First-principles data

1. ordered Ti3Ge0.5Si0.5 [P-6m2]: PET-OMat-S (machine-learned potential) (remark: without LO-TO splitting) top zone-centre optical mode 326 cm⁻¹